Computed values

crystal, system, theory, remark, common logarithm of the reaction rate in s⁻¹ per open site under 1 Torr of reactant gas at 100 °C, common logarithm of the reaction rate in s⁻¹ per open site under 1 Torr of reactant gas at 200 °C, common logarithm of the reaction rate in s⁻¹ per open site under 1 Torr of reactant gas at 300 °C, common logarithm of the reaction rate in s⁻¹ per open site under 1 Torr of reactant gas at 400 °C, log_10 k(100 °C) for barrier crossing by the adsorbed reactant (k in s⁻¹), log_10 k(200 °C) for barrier crossing by the adsorbed reactant (k in s⁻¹)
α-cristobalite SiO2(101) slab with 4.9 single Si–OH groups per square nanometer of surface, "reaction O-Si(OMe)3* + H2O → O-Si(OH)(OMe)2* + MeOH (co-reactant's ligand exchange; following O-H* + Si(OMe)4 → O-Si(OMe)3* + MeOH; the grafted Si is bonded to one O of the surface), 1.63 nm² cell", transition-state theory on rev-vdW-DF2//r2SCAN+rVV10, r2SCAN+rVV10 missed its lab check on barriers; a higher saddle may lie on the way, -5.1, -4.1, -3.4, -2.9, -2.9, -0.1